Simulation summary

formula	symmetry	case	method	remark	result
gaseous SiMe3(OMe)	-	name: methoxytrimethylsilane	CCSD(T)//ωB97X-D3(BJ)	not checked against measurements	IP_vert 10.02 eV; adiabatic ionisation energy 9.30 eV
the gas-phase dissociative ionization e⁻ + SiF3(OH) → SiF3 + OH⁺ + 2 e⁻	-	-	PBE0-D3(BJ)//ωB97X-D3(BJ)	not checked against measurements	thermochemical threshold at 0 K 18.66 eV
(O2)_i in a-InGaZnO4 (3 K/ps quench)	-	void-edge site that at charge 0 holds triplet O2 bound end-on to Zn, O–Zn = 2.43 Å, distal O not bonded to a metal	HSE06 (relaxed in HSE06)	a learned potential made the glass; not checked against measurements, and a related check on crystals missed; one site in one model; includes a lasting rearrangement of the glass	effective electron–electron correlation energy U 0.14 eV
diamond cubic Si	-	Al-vacancy complex (Al_Si–Va_Si), defect charge -1, electronic spin 1, close to trigonal D_3d symmetry	HSE06 hybrid DFT	the ground state is unsure	total spin population on the Al atoms 0.03 electrons; total spin population on the Si atoms 1.97 electrons
amorphous multicomponent oxide with In, Ga and Zn cations in a mole ratio of 1:1:2	-	O atom (neighbours Ga at 1.92 Å (which has 6 O), In at 2.01 Å (5 O), In at 2.28 Å (6 O); 2.87 Å from the defect) at an O vacancy holding one H (charge +1; as H on metal; the missing O was bonded to 1 In, 1 Ga and 2 Zn; nearest metals Zn at 1.9 Å, Zn at 1.9 Å, In at 2.3 Å, Ga at 2.9 Å and Ga at 3.6 Å)	r2SCAN meta-GGA	not checked against measurements; a learned potential made the glass; without the cell's charged background, about 0.2 eV higher per unit of positive charge; with the core hole its sign may differ	O 1s binding energy shift in the initial-state approximation, relative to the O mean in the pristine film -0.77 eV; initial-state O 1s core-level binding energy shift relative to the same atom in the defect-free structure 0.30 eV
silicon-doped germanium (Fd-3m) with a substitutional dopant concentration of 6.8×10²⁰ cm⁻³ (1.56 at.%)	-	neutral dopants on a regular lattice, r2SCAN cell of the dopant-free crystal, SOC off, L valley used for the CBM	TASK on r2SCAN geometries	not checked against measurements	doping-induced valence band edge shift (aligned at the host cores) -0.010 eV; spectral weight retained by the valence band edge 100 %; fraction of the valence band edge state on silicon 0.9 %; host-core-aligned shift of the conduction band minimum (CBM) with doping 0.003 eV; Bloch character retained by the conduction band edge 99 %; Si character at the bottom of the conduction band 1.4 %
Rh(acac)3 adsorbed on Si-terminated MnP-type RhSi(011) (axes b < a < c) precovered with 2.5 N(CH3)2 per nm²	-	1.58 nm² cell, acac: acetylacetonate	rev-vdW-DF2	this method missed its lab check on clean surfaces; it binds differently on the clean surface	change in adsorption energy relative to the clean surface (positive = weaker binding) 0.59 eV
otherwise H-covered 4H-SiC(000-1) with bilayer steps	-	reaction SiH3* + H* → SiH2* + H2(g) (elimination from an adsorbed fragment; the group's H leaves with the other site's H) at an atom of a step's edge and the lower terrace's nearest (Si-SiH3 and C-H), 2.62 nm² cell	ωB97M-V//r2SCAN+rVV10 with a CCSD(T) cluster correction	not checked against measurements	reaction energy ΔE_r to the isolated products 0.86 eV; reaction energy ΔE before by-product desorption, products adsorbed 0.80 eV; energy needed to release the adsorbed product into the gas phase 0.06 eV
adsorbate-free Mo (110) facet	-	surface Mo atom (bonded to 10 Mo, and to C of the adsorbate; level with the adsorbate-free surface's top heavy atom; one of 2 alike) beside reacted GaEt3 (split into C4H10Ga (on Mo) and C2H5 (on Mo)), adsorbed at a surface density of 0.89 × 10¹⁴ per cm²	PBEsol ΔSCF on r2SCAN+rVV10 geometries	its lab check passed, but had no case like this; other products may be lower	Mo 3d5/2 core-level binding energy (CLBE, Fermi-level reference, aligned to one measured peak) 227.72 eV; Mo 3d5/2 chemical shift referenced to the substrate's own Mo 3d5/2 line -0.18 eV
gas-phase reaction SiH3(NsBu2) → SiH2 + HNsBu2	-	-	PBE0-D3(BJ)	not checked against measurements	heat of reaction at 298 K (ΔH, negative if exothermic) 272.6 kJ mol⁻¹; reaction entropy at a temperature of 298 K and a pressure of 1 bar 166 J/(mol K)
HfO2/SiO2 (La-doped) on Si(001)	-	Si atom (bonded to 3 Si at 2.35 to 2.42 Å; 0.0 Å from the defect's centre; 0.4 Å into the Si from the Si/SiO2 interface at the channel's lower face) at a Si dangling bond (backed by three Si) (charge -1; 0.4 Å into the Si from the Si/SiO2 interface at the channel's lower face) in a stack	HSE06 ΔSCF	atoms' shifts narrowly missed their lab check; one small model of the interface; the frozen core made Si's shifts 12% too large in test molecules	BE(Si 2p) − mean BE(Si 2p inside defect-free Si) -1.58 eV
the reaction CF3C(O)CC(O)CF(O)O* → CF3C(O)CCO* + OCFO* on Cu(111)	-	-	rev-vdW-DF2	not checked against measurements	ΔE_rxn (species adsorbed separately) -1.28 eV
α-Al2O3(0001), hydroxylated, 15.3 bridging OH groups/nm²	-	reaction (O)2Al(OiPr)* + H2O → (O)2Al(OH)* + iPrOH (co-reactant's ligand exchange; following O-H* + AlMe2(OiPr) → O-AlMe(OiPr)* + CH4 and then O-H* + O-AlMe(OiPr)* → (O)2Al(OiPr)* + CH4; the grafted Al is bonded to one Al, two O and one OH of the surface), 1.37 nm² slab cell	transition-state theory on RPBE//r2SCAN+rVV10	r2SCAN+rVV10 missed its lab check on barriers; the products lie above the transition state	base-10 logarithm of the per-site rate (s⁻¹, per free site) of barrier crossing from the gas at 1 Torr and 100 °C -1.7; base-10 logarithm of the per-site rate (s⁻¹, per free site) of barrier crossing from the gas at 1 Torr and 200 °C -0.9; base-10 logarithm of the per-site rate (s⁻¹, per free site) of barrier crossing from the gas at 1 Torr and 300 °C -0.4; base-10 logarithm of the per-site rate (s⁻¹, per free site) of barrier crossing from the gas at 1 Torr and 400 °C 0.0; log10 of the rate constant in s⁻¹ from the adsorbed state at 100 °C 7.4
gas-phase dissociative electron attachment e⁻ + SiBr(OMe) → SiBr + OCH3⁻	-	-	ωB97M-V//ωB97X-D3(BJ)	not checked against measurements	thermochemical threshold at 0 K 3.32 eV
a-Si3N4 slab terminated by NH2 (4.3 nm⁻²) and NH (4.3 nm⁻²)	-	reaction N-H* + MoO2Cl2 → N-MoO2Cl* + HCl at a full inhibitor layer of trichloro(propyl)silane (bound by Si(nPr)Cl3 + H* → SiC3H7Cl2* + HCl; 2.6 per nm²), in-plane cell area 1.16 nm², pressure of the gas 10 Pa	transition-state theory on HSE06-D3(BJ)//r2SCAN+rVV10	not checked against measurements; from a constrained structure, not a true saddle; its edge-sharing tetrahedra may be unusually reactive; one patch of a glass that a learned potential made; the products lie above the transition state; the slab has a lower form; with estimated vibrations	Arrhenius activation energy for reaction from the adsorbed state (400 °C) 0.85 eV; log10 of the first-order rate constant for reaction of the adsorbed species, in s⁻¹, at 400 °C 6.0; log10 of the reaction probability at 400 °C -6.6
H2S adsorbed on amorphous SiO2 with 4.1 Si-CH3 per nm²	-	coverage 0.69 per nm², intact	r2SCAN+rVV10	one small patch, and a learned potential made the glass	adsorbate net charge from Bader analysis 0.01 e; shift in the local vacuum level above the surface upon adsorption 0.16 eV
a-HfO2 with a surface OH coverage of 6.7 per nm²	-	C6H6 adsorbed, lateral cell area: 1.19 nm²	transition-state theory on optB88-vdW//r2SCAN+rVV10	not checked against measurements; one patch of a glass that a learned potential made	Arrhenius E_a for molecular desorption at 250 °C 0.67 eV; log10 k_des (k_des in s⁻¹) for desorption of the intact molecule at 150 °C 7.1; log10 k_des (k_des in s⁻¹) for desorption of the intact molecule at 250 °C 8.6; log10 k_des (k_des in s⁻¹) for desorption of the intact molecule at 350 °C 9.7; log10 k_des (k_des in s⁻¹) for desorption of the intact molecule at 450 °C 10.4
one W atom filling a single Ni vacancy 3.3 Å beneath the Ni/Si-terminated (010) facet of NiSi	-	b < a < c setting	rev-vdW-DF2	-	z(W) − z(top atoms of clean surface) -3.23 Å; W off-centering distance 0.22 Å; shortest d(W–Si) 2.39 Å; shortest d(W–Ni) 2.69 Å; Bader charge on W 0.05 e; maximum relaxation distance of any host atom 0.24 Å
amorphous In-Ga-Zn oxide (In:Ga:Zn = 2:1:2)	-	O atom (bonded to 1 In, 1 Ga and 2 Zn at 1.90 to 2.18 Å), defect-free, quenched sample 1	r2SCAN with semicore states	such values missed their lab check; a learned potential made the glass	oxygen-17 quadrupolar coupling C_Q -2.74 MHz
bare Ru(0001)	-	MoO2Cl2 adsorbed on a full inhibitor layer of butylphosphonic acid (bound by BuPO3H2 → PC4H10O3* + ½ H2; 5.7 per nm²), less one molecule per cell,, 1.57 nm² cell	optB88-vdW//r2SCAN+rVV10	not checked against measurements; the reference layer relaxed to a lower form	energy change on adsorption of the intact molecule (negative if bound) -2.06 eV
the reaction Mo(N(CH3)2)N* → MoN* + N(CH3)2* on Mo/N-terminated β-Mo2N(001)	-	-	RPBE//rev-vdW-DF2	-	intrinsic activation energy of the surface step, from the adsorbed reactant 1.42 eV
dissociative ionization of gas-phase IrO2I2 by electron impact to give IrOI2⁺ + O + 2e⁻	-	-	r2SCAN-D4//ωB97X-D3(BJ)	not checked against measurements; a ground state's spin is unsure	thermochemical threshold at 0 K 12.44 eV
Hf	P63/mmc	H migration by the interstitial mechanism, no tunneling, in the fastest direction, nearly isotropic, under 1 bar of H2, as if the solution stayed dilute and no compound formed	RPBE + harmonic transition-state theory on rescaled r2SCAN geometries and vibrations	the same calculation in r2SCAN missed its lab check on activation energies; beyond the dilute limit, so only a formal value	log10 P (permeability in atoms/m/s, T = 100 °C) 16.0
amorphous Ga-Zn mixed oxide with a molar Ga-to-Zn ratio of 1:2	-	Zn atom (neighbours O at 1.89, 1.95 and 1.96 Å; nearest metal Ga at 2.94 Å; 3.89 Å from the defect) at an O vacancy (charge +1; the missing O was bonded to 1 Ga and 3 Zn; nearest metals Ga at 1.9 Å, Zn at 2.2 Å, Zn at 2.3 Å, Zn at 2.5 Å and Zn at 3.5 Å)	LAK on r2SCAN geometries	not checked against measurements; a learned potential made the glass; it may ionize in a larger cell; the isotropic part lacks core polarization; this form is never the stable one in HSE06	A_iso(⁶⁷Zn) 24.0 MHz; zinc-67 principal hyperfine parameter A of smallest magnitude 23.3 MHz; principal ⁶⁷Zn HFCC (middle in magnitude) 23.6 MHz; ⁶⁷Zn hyperfine coupling A_zz (largest-magnitude principal value) 25.0 MHz